r²SCAN gives AgZnVO4 (I-4) a calculated energy band gap of 2.49 eV.